[r²SCAN] Mg at the Σ13 (314̄0) symmetric tilt grain boundary about [0001] in hcp Ru, most stable site, solute coverage of 1 atom per 0.83 nm²: closest Mg-Ru separation at the solute atom = 2.69 Å, net Bader charge of the Mg solute = 1.61 e, atomic volume of the Mg solute (Voronoi) = 16.6 Å3